Simulation summary

r2SCAN-D4/SMD//B3LYP-D4 with 12 explicit outer waters predicts that the aqueous half-reaction [WOF4(H2O)] + e⁻ ⇌ [WOF4(H2O)]⁻ (remark: the method's mean absolute error on like measurements is 0.30 V) has a standard reduction potential on the SHE scale of -0.20 V.